Simulation summary

[DD-RSH-CAM] ZnInGaO4 (R3m, no. 160), point defect Mn_Zn: nearest-neighbour Mn–O distance, charge state 0 = 2.06 Å, off-center distance of the Mn dopant, charge state 0 = 0.03 Å